DFT results

Q: What does HSE06 give for the complex formed by Al incorporated on the Ga sublattice and Mn incorporated on the Ga sublattice in wurtzite GaN (No. 186) (charge +1, spin 3/2, about C1 symmetry, nucleus: Ga with 4 N at 1.94 to 2.00 Å, 3.2 Å from the atom with the most spin) (remark: the isotropic part lacks core polarization)?
A: The Fermi contact term for ⁶⁹Ga is 26.4 MHz and the b(⁶⁹Ga) (axial hf term, A∥ = a + 2b) is 1.37 MHz.

Q: What does PBEsol on HSE06 geometries give for the complex formed by Ca incorporated on the Ga sublattice and Si incorporated on the Ga sublattice in monoclinic Ga$_2$O$_3$ (charge +1, spin 1/2, on the Ga site with 4 O at a mean 1.84 Å and the Ga site with 6 O at a mean 2.00 Å, about C1 symmetry, nucleus: Ga with 4 O at 1.81 to 1.91 Å, 1.91 Å from the atom with the most spin) (remark: the isotropic part lacks core polarization)?
A: The Fermi contact term for ⁶⁹Ga is -57.3 MHz and the b(⁶⁹Ga) (axial hf term, A∥ = a + 2b) is 1.30 MHz.